1. Ge (Fd-3m) with Cd on 3.12% of the Ge sites (1.4×10²¹ cm⁻³), periodic array of neutral dopants, at the undoped r2SCAN lattice, no spin-orbit coupling, conduction band edge taken at L: HSE06 on r²SCAN geometries (remark: not checked against measurements) shift of the valence band edge on doping (aligned at the host's cores) 0.463 eV, spectral weight kept by the valence band edge 79 %, share of the valence band edge on Cd 7.5 %, shift of the conduction band edge on doping (aligned at the host's cores) 0.130 eV, spectral weight kept by the conduction band edge 86 %, share of the conduction band edge on Cd 0.9 %
2. Ge (Fd-3m) with V on 1.56% of the Ge sites (6.8×10²⁰ cm⁻³), periodic array of neutral dopants, at the undoped r2SCAN lattice, no spin-orbit coupling, conduction band edge taken at L: LAK on r²SCAN geometries (remark: not checked against measurements) shift of the valence band edge on doping (aligned at the host's cores) -0.080 eV, spectral weight kept by the valence band edge 85 %, share of the valence band edge on V 9.7 %, spin splitting of the valence band edge (minority minus majority) 0.116 eV, shift of the conduction band edge on doping (aligned at the host's cores) 0.079 eV, spectral weight kept by the conduction band edge 88 %
3. As-doped 2H-MoTe2 (P63/mmc) with 1% of Te sites substituted (2.6×10²⁰ cm⁻³), bulk layered compound, periodic impurities in the neutral charge state, lattice vectors from r2SCAN+rVV10 before doping, SOC off: LAK on r²SCAN+rVV10 geometries (remark: not checked against measurements) shift of the valence band edge on doping (aligned at the host's cores) 0.065 eV, spectral weight kept by the valence band edge 76 %, share of the valence band edge on As 3.6 %, spin splitting of the valence band edge (minority minus majority) 0.083 eV, shift of the conduction band edge on doping (aligned at the host's cores) 0.014 eV, spectral weight kept by the conduction band edge 99 %
4. 2H-WSe2 (P63/mmc) with Si on 2.08% of the Se sites (6.7×10²⁰ cm⁻³), bulk layered crystal, periodic array of neutral dopants, at the undoped r2SCAN+rVV10 lattice, no spin-orbit coupling: TASK on r²SCAN+rVV10 geometries (remark: not checked against measurements) shift of the valence band edge on doping (aligned at the host's cores) -0.070 eV, spectral weight kept by the valence band edge 88 %, share of the valence band edge on Si 1.6 %, shift of the conduction band edge on doping (aligned at the host's cores) 0.013 eV, spectral weight kept by the conduction band edge 95 %, share of the conduction band edge on Si 0.1 %
5. wurtzite CdS (P63mc) with Al on 2.78% of the Cd sites (5.5×10²⁰ cm⁻³), periodic array of neutral dopants, at the undoped r2SCAN+rVV10 lattice, no spin-orbit coupling: LAK on r²SCAN geometries (remark: not checked against measurements) shift of the valence band edge on doping (aligned at the host's cores) -0.037 eV, spectral weight kept by the valence band edge 91 %, share of the valence band edge on Al 0.1 %, shift of the conduction band edge on doping (aligned at the host's cores) -0.055 eV, spectral weight kept by the conduction band edge 99 %, share of the conduction band edge on Al 1.2 %
6. InSb (F-43m) with O on 6.25% of the Sb sites (9.0×10²⁰ cm⁻³), periodic array of neutral dopants, at the undoped r2SCAN+rVV10 lattice, no spin-orbit coupling: TASK on r²SCAN geometries (remark: not checked against measurements; its carriers are neither clearly free nor bound) shift of the valence band edge on doping (aligned at the host's cores) -0.161 eV, spectral weight kept by the valence band edge 79 %, share of the valence band edge on O 1.6 %
7. ZnSe (F-43m) with a substitutional bromine concentration of 1.4×10²¹ cm⁻³ (6.25% of the selenium sublattice), periodically repeated neutral dopants, lattice constants fixed at the undoped r2SCAN values, no SOC: TASK on r²SCAN geometries (remark: not checked against measurements) shift of the valence band edge on doping (aligned at the host's cores) -0.115 eV, spectral weight kept by the valence band edge 95 %, share of the valence band edge on Br 1.5 %, shift of the conduction band edge on doping (aligned at the host's cores) -0.150 eV, spectral weight kept by the conduction band edge 99 %, share of the conduction band edge on Br 2.1 %
8. 2H-WS2 (P63/mmc) with F on 2.08% of the S sites (7.7×10²⁰ cm⁻³), bulk layered crystal, periodic array of neutral dopants, at the undoped r2SCAN+rVV10 lattice, site symmetry m, no spin-orbit coupling: r²SCAN on r²SCAN+rVV10 geometries (remark: not checked against measurements; another form is close in energy, and other methods may prefer it) shift of the valence band edge on doping (aligned at the host's cores) -0.011 eV, spectral weight kept by the valence band edge 98 %, share of the valence band edge on F 0.2 %, spin splitting of the valence band edge (minority minus majority) 0.016 eV, shift of the conduction band edge on doping (aligned at the host's cores) -0.011 eV, spectral weight kept by the conduction band edge 87 %